DFT results

Within r2SCAN meta-GGA, rhombohedral Hg₇Se₅Te₂ (R3m) is found to have a mass density of 7.774 g/cc, a mean nearest-neighbour distance of 2.700 Å, a cell parameter a of 4.460 Å, a cell parameter along the c axis of 76.41 Å and an average Hg-site bond length (4 nearest neighbors) of 2.732 Å.

orthorhombic Au₃Cu₂Sn (Cmmm) (in the Cu₂In₃Sn lattice) was studied in HSE06 hybrid DFT, where its average DOS within approximately ±0.2 eV of the Fermi level equals 0.270 states/eV per atom.